Computed values

| formula | case | theory | remark | log10 of the rate constant from the adsorbed state in s⁻¹ at 250 °C |
|---|---|---|---|---|
| a-Al2O3 (7.2 OH/nm²) | reaction [C6H5N]H* + AlMe2(OiPr) → [C6H5N]AlMe(OiPr)* + CH4 (AlMe2(OiPr) = isopropoxodimethylaluminium) at a full inhibitor layer of aniline (bound by aniline + OH* → C6H6N* + H2O; 4.5 per nm²), less one molecule per cell,, 1.11 nm² cell, gas at 10 Pa | transition-state theory on ωB97M-V//r2SCAN+rVV10 | not checked against measurements; one patch of a glass that a learned potential made; the slab has a lower form; with estimated vibrations | 1.7 |
| amorphous Si3N4 with 4.3 NH2 and 4.3 NH per nm² | reaction N-H* + Mo(NMe2)4 → N-Mo(NMe2)3* + HNMe2 (Mo(NMe2)4 = tetrakis(dimethylamido)molybdenum) at a full inhibitor layer of acetylacetone (enol) (bound by Hacac + NH2* → C5H7O2* + NH3; 3.4 per nm²), 1.16 nm² cell, gas at 10 Pa | transition-state theory on optB88-vdW//r2SCAN+rVV10 | not checked against measurements; from a constrained structure, not a true saddle; its edge-sharing tetrahedra may be unusually reactive; its electronic state is in doubt; one patch of a glass that a learned potential made; the slab has a lower form; with estimated vibrations | -58.2 |